Computed values

| formula | case | functional | remark | harmonic wavenumber of the band's lowest mode [cm-1] | harmonic wavenumber of the band's highest mode [cm-1] |
|---|---|---|---|---|---|
| (101) surface of α-cristobalite SiO2 with 4.9 Q³ silanols/nm² | band of the Si-O stretch of OH bonded to Si (mixed with the motion of the slab's own bonds; bend of OH bonded to Si; 7 modes per cell) at the reacting site before the step Hf-O-H* + HfCl4 → Hf-O-HfCl3* + HCl (earlier: HfCl4 binds at O-H and loses Cl as HCl, then H2O replaces the grafted group's Cl with OH, releasing HCl (three times)), cell area 1.6 nm² | r²SCAN+rVV10 | such values missed their lab check in r2SCAN+rVV10 | 891 | 981 |
| bare Ru(0001) | band of the antisymmetric C-H stretch of CH3 bonded to Al (2 modes per cell) at the reacting site after the step AlMe3 → AlMe2* + Me*, 1.0 nm² cell | r²SCAN+rVV10 | such values missed their lab check in r2SCAN+rVV10; the product may have lower forms | 3081 | 3091 |